Simulation summary

AgSbSe [Pnma, No. 62] was studied in HSE (remark: doubtful: it includes the strain energy of another functional's geometry), where its E_f equals -0.17 eV per atom.

Within optPBE-vdW, NaPS [P21/m] is found to have an E_f of -0.69 eV per atom.